When MgZn3Si4N8 in P1 is calculated with HSE06 (remark: doubtful: it includes the strain energy of another functional's geometry), the mixing energy relative to MgSiN2 and ZnSiN2 in the Pna21 structure is -1.289 meV per atom. We ran HSE06 on MgZnSi2N4 in Pc (remark: doubtful: it includes the strain energy of another functional's geometry) and found that its mixing energy relative to MgSiN2 and ZnSiN2 in the Pna21 structure is -3.762 meV per atom.